First-principles data

## NiThI [C2/m, #12]
r2SCAN+rVV10 results
ΔEf: -0.88 eV atom⁻¹

## Pd2SnTe3 [P-3m1, #164]
r2SCAN+rVV10 results
Pd 4d projected DOS at the Fermi level (states/eV per Pd atom): 0.41
Sn 5s projected DOS at the Fermi level (states/eV per Sn atom): 0.093
Sn 5p projected DOS at the Fermi level (states/eV per Sn atom): 0.65
Te 5s projected DOS at the Fermi level (states/eV per Te atom): 0.053
Te 5p projected DOS at the Fermi level (states/eV per Te atom): 0.52

## Fe3Co5 [Cmmm, #65]
r2SCAN results
average Fe Bader charge: 0.26 e
average Co Bader charge: -0.16 e

## CsEr2Ag3Te5 [Cmcm, #63]
r2SCAN+rVV10 results
m*_DOS (electrons): 0.84 m_e
effective density of states in the conduction band at 300 K: 1.9e+19 cm⁻³
CB1–CB2 separation: 0.00 eV
mh*: 0.38 m_e
hole density-of-states effective mass: 0.49 m_e
effective valence band density of states (300 K): 8.7e+18 cm⁻³

## Sc2Mg2PtCuZn2 [P-4m2]
r2SCAN results
Sc 3d PDOS per atom integrated over occupied states: 2.3
occupied Sc 3d band centre relative to EF: -1.88 eV
Pt 5d PDOS per atom integrated over occupied states: 9.2
occupied Pt 5d band centre relative to EF: -3.49 eV
Cu 3d PDOS per atom integrated over occupied states: 9.8
occupied Cu 3d band centre relative to EF: -3.07 eV

## CoRuGaSi [F-43m, #216]
r2SCAN results
first-neighbor distance r(Co–Ga): 2.50 Å
first-neighbor distance r(Co–Si): 2.50 Å
first-neighbor distance r(Ru–Ga): 2.50 Å

## In3AlSb4 [I-42m]
r2SCAN+rVV10 results
atomic volume: 33.1 Å3/atom

## Ba4InSbO8 [Cmmm, #65]
HSE06 results
computed Eg^dir: 4.30 eV
computed fundamental gap including spin–orbit effects: 4.22 eV
computed lowest direct energy gap with spin–orbit effects: 4.30 eV

## C5H9NO4 [Ibam, #72]
r2SCAN+rVV10 shifted to the HSE06 gap results
direct optical absorption onset E_onset at 1 μm⁻¹: 5.18 eV
computed absorption edge offset above Eg: 0.00 eV
direct optical absorption onset E_onset at 10 μm⁻¹: 5.21 eV
direct-transition absorption coefficient α(589 nm): 0.00 per μm
theoretical maximum power conversion efficiency of a 0.5 μm thick solar cell from direct absorption: 0.0 %

## Ba2GaGeP [P21/m, #11]
r2SCAN+rVV10 shifted to the HSE06 gap results
refractive index along the b axis at 589 nm: 2.75
n at 589 nm along the indicatrix axis 32° from the crystallographic c axis: 3.25
RI at 589 nm (vibration direction 49° from a): 3.43

## La2Ag3AuSn4 [P-4m2], 119Sn Mössbauer spectrum
r2SCAN results
mean IS (vs. CaSnO3 or SnO2): 1.93 mm/s

## Sc6Pd5 [Cmmm, #65]
r2SCAN results
Sc 3d PDOS per atom integrated over occupied states: 1.8
occupied Sc 3d band centre relative to EF: -2.13 eV
Pd 4d PDOS per atom integrated over occupied states: 9.3
occupied Pd 4d band centre relative to EF: -3.78 eV

## Ba3Cu2Au4 [C2/m, #12]
r2SCAN results
Re εr at 633 nm wavelength: -2.9
ε2 at 633 nm: 13

## Hf2FeCoIr2Al2 [P-4m2, #115]
r2SCAN results
Hf 5d PDOS per atom integrated over occupied states: 3.1
occupied Hf 5d band centre relative to EF: -3.37 eV
Fe 3d PDOS per atom integrated over occupied states: 7.0
occupied Fe 3d band centre relative to EF: -1.63 eV
Co 3d PDOS per atom integrated over occupied states: 7.9
occupied Co 3d band centre relative to EF: -2.21 eV

## Nb3VMo [C2/m, #12]
r2SCAN results
mean Nb Bader volume: 17.1 Å3
mean V Bader volume: 13.5 Å3
mean Mo Bader volume: 19.1 Å3

## MgSc2F8 [C2/m, #12]
r2SCAN results
C46: 13.1 GPa